Compound, Space group, System, lab value, Functional, Remark, Result
AlNiRuNb, I-4m2, at 6 GPa, -, PET-OMat-S (machine-learned potential), -, lowest optical phonon at the zone centre (negative if imaginary) 162.9 cm⁻¹
Cs3PO2S2, Imm2, -, -, DFT-PBEsol, without LO-TO splitting, top optical phonon 1045 cm⁻¹
Ge2S2SeTe, P3m1, on the lattice of Sn2S2SeTe, -, DFT (LDA), -, density of states within about 0.2 eV of the Fermi level 0.730 states/eV per atom
Cs2H2FCl3, Fmm2, "+2.4% uniaxial strain along [100], other dimensions held", -, DFT (LDA), -, "energy relative to the unstrained cell 1.147 meV/atom; uniaxial stress, positive in tension 0.603 GPa"
Nb2TiBaO8, P-3m1, -1.5% uniaxial strain along [11-20], -, DFT (r2SCAN), -, "energy relative to the unstrained cell 1.049 meV/atom; uniaxial stress, positive in tension -1.307 GPa"
Pt2Mg2Ca, I4/mmm, -, -, hybrid DFT (HSE06), -, elastic constant C33 143.5 GPa; elastic constant C44 23.75 GPa; Poisson's ratio (Hill average) 0.348; longitudinal speed of sound in a polycrystal 3.815 km/s; transverse speed of sound in a polycrystal 1.841 km/s; elastic Debye temperature 224.6 K
NaLiTe, P42/mmc, -, -, DFT-PBEsol, -, elastic constant C13 15.50 GPa; elastic constant C33 39.66 GPa; elastic constant C44 9.27 GPa; Poisson's ratio (Hill average) 0.295; longitudinal speed of sound in a polycrystal 3.486 km/s; transverse speed of sound in a polycrystal 1.880 km/s
LiAlTe2 (lithium aluminum telluride), P-3m1, -, -, hybrid DFT (HSE06), -, theoretical smallest direct gap 1.908 eV; hole mass (harmonic mean over directions) 0.335 m_e
zincblende aluminum arsenide, F-43m, +1% biaxial strain in the (111) plane, "unstrained AlAs (zincblende, F-43m): static permittivity 10.1 (298 K)", r2SCAN+D4, -, static permittivity 10.3
SnGe2S6, C2/c, -, -, DFT-PBEsol, without LO-TO splitting, top optical phonon 410 cm⁻¹
Al6Ru3TiHf2, Imm2, -, -, DFT-PBEsol, -, transverse speed of sound in a polycrystal 2.328 km/s; elastic Debye temperature 316.9 K
In5N3Sb2, R-3m, on the lattice of In5N3As2, -, PET-OMat-S (machine-learned potential), -, lowest optical phonon at the zone centre (negative if imaginary) 51.73 cm⁻¹
KAuBr2, P63/mmc, -, -, AM05, -, energy of formation -0.94 eV per atom
Zn4MgSe2STe2, Cm, -, -, SCAN+rVV10, doubtful: it includes the strain energy of another functional's geometry, energy of formation -0.77 eV per atom
CsKSeS, P3m1, -, -, rMS-RPBEl, -, volume 42.6 Å³ per atom
Cu4Sr3BaSb4, C2/m, -, -, r2SCAN+SOC, doubtful: it includes the strain energy of another functional's geometry, energy of mixing from BaCuSb and SrCuSb in the P63/mmc structure 4.845 meV/atom
Ag2HSeI, P21/m, on the lattice of K2HSeI, -, DFT-PBEsol, -, long-wavelength refractive index (mean over directions) 2.092
Hg5ZnSe2Te4, P3m1, -, -, M05, -, theoretical band gap 0.97 eV
Al2RhMo5, P-4m2, -, -, DFT-PBEsol, without LO-TO splitting, top optical phonon 363 cm⁻¹
AlInScY, P4mm, -, -, hybrid DFT (HSE06), -, volume 22.8 Å³ per atom
AlGa4P5, Imm2, -, -, DFT-PBEsol, -, static permittivity 12.2
Al4HfSc, F-43m, -, -, hybrid DFT (HSE06), -, theoretical band gap 0.00 eV
InAuLaSr, F-43m, -, -, HSE12s, -, density of states within about 0.2 eV of the Fermi level 0.665 states/eV per atom; mean Fermi velocity 4.936 10⁵ m/s
AlGaCu2Se4, I-4, +3.6% shear strain between [110] and [001], -, hybrid DFT (HSE06), -, mean distance to the nearest neighbour 2.413 Å; shortest distance from Se to its first shell of neighbours 2.393 Å; longest distance from Se to its first shell of neighbours 2.448 Å
BaPdN, P42/mmc, -, -, MACE-MPA-0 (machine-learned potential), -, bulk modulus 61 GPa
Sn2CGe, P6_3mc, -2.4% biaxial strain in the (10-10) plane, -, hybrid DFT (HSE06), -, volume 21.2 Å³ per atom
HgLiFrTeSe, C222_1, -, -, PET-MAD-S 1.6 (machine-learned potential), -, transverse speed of sound in a polycrystal 1.376 km/s; elastic Debye temperature 142.2 K
NiAs-type MgO, P63/mmc, -, "MgO (Fm-3m): electron mobility 10 cm²/(V s); MgO (rocksalt, Fm-3m): electron mobility 10 cm²/(V s) (300 K, Hall mobility)", PBEsol on HSE06 bands with spin–orbit coupling, -, electron mobility at 300 K (mean over directions) 291.7 cm²/(V s); electron mobility at 300 K (in the basal plane) 281.9 cm²/(V s); electron mobility at 300 K (along c) 311.2 cm²/(V s)
Al5Ga2As4Sb3, R3m, -, -, hybrid DFT (HSE06), -, mean electron mass 0.10 electron masses
VNbMgO2F8, Cm, +1.2% uniaxial strain along [100], -, HSE06+D3(BJ), -, "theoretical smallest direct gap 4.795 eV; energy relative to the unstrained cell 0.321 meV/atom; uniaxial stress, positive in tension 0.567 GPa"
Al3ScN4, Amm2, at 10 GPa, -, ωB97X, -, theoretical smallest direct gap 9.512 eV
TiMo2HfN2, Pm, -, -, vdW-DF-cx, -, density of states within about 0.2 eV of the Fermi level 0.454 states/eV per atom